Simulation summary

Crystal & Space group & System & Theory & Result \\
\hline
B3 magnesium selenide & - & +1% biaxial strain in the (110) plane & DFT-r2SCAN & V/N 26.5 A^3/atom \\
WNi$_{3}$Zn$_{2}$ & P4/mmm & - & PET-OMat-S (machine-learned potential) & frequency of the lowest Γ-point optical mode (negative values denote imaginary frequencies) 90.94 1/cm \\
ordered In$_{0.5}$Al$_{0.5}$Te & I4/mcm & - & DFT-r2SCAN & frequency of the lowest Γ-point optical mode (negative values denote imaginary frequencies) 14.25 1/cm \\
CdMg3TeSSe2 & Amm2 & - & DFT-PBEsol & electron effective mass m* 0.17 m_0 \\